1. Ca2LaSi6 [P6/mmm]: PET-OMat-S (machine-learned potential) formation energy per atom -0.41 eV atom⁻¹
2. MgScPt [Cmcm]: mBEEF (remark: doubtful: it includes the strain energy of another functional's geometry) formation energy per atom -0.98 eV atom⁻¹